Calculated properties

formula  space group  system  theory  remark  density of states N(E) averaged over approximately EF ± 0.4 eV [states/eV per atom]
trigonal Al3Cu10Ni  P3m1  pressure: 12 GPa  PBEsol  doubtful  0.385
rhombohedral Ag9Al5Ga  R3  -  PBEsol  doubtful  0.266
monoclinic NiPtTa  C2/m  pressure: 1.5 GPa  BLYP  doubtful: the average over energy may be far from the value at the Fermi level itself, and can even change the other way  0.491
CoCu6Al7  P2/m  +0.75% biaxial strain in the (001) plane  r2SCAN  doubtful: the k-mesh, or the interpolation on it, may be too coarse  0.243